| Compound | System | Method | Remark | Result |
|---|---|---|---|---|
| bare (110) face of tungsten | reaction SiH3(NiPr2) → SiH2(NiPr2)* + H* (SiH3(NiPr2) = (diisopropylamino)silane) at a full inhibitor layer of butanethiol (bound by BuSH → C4H9S* + ½ H2; 6.1 per nm²), 1.48 nm² surface unit cell, gas-phase pressure of 10 Pa | transition-state theory on rev-vdW-DF2//r2SCAN+rVV10 | not checked against measurements; from a constrained structure, not a true saddle; with estimated vibrations | Arrhenius activation energy of the reaction from the adsorbed state (250 °C) 5.97 eV; log10 of the rate constant of the reaction from the adsorbed state in s⁻¹ (250 °C) -45.6; log10 of the reaction probability per collision (250 °C) -61.0 |
| methylated amorphous SiO2 (a model of SiOCH), with 2.8 Si-CH3 and 1.4 OH per nm², carrying the product of Mo(CO)6 → Mo(CO)5* + CO | reaction Mo(CO)5* + H2 → Mo(CO)4(H2)* + CO, 1.45 nm² cell | HSE06-D3(BJ)//r2SCAN+rVV10 | not checked against measurements; one patch of a glass that a learned potential made; the slab may have a lower form | reaction energy (from the separated reactants to the adsorbed products) 0.87 eV; reaction energy (from the separated reactants to the separated products) 1.12 eV; desorption energy of the gaseous product 0.24 eV |